Simulation summary

Task: estimate the r2SCAN+rVV10 result for Cs3Ba2USe6 (space group C2/m) (temp. 300 K).
Answer: phononic part of the thermal conductivity for heat flow along the crystallographic a axis 1.1 W/m-K, b-axis lattice thermal conductivity 1.0 W/m-K and κL,c 0.86 W/m-K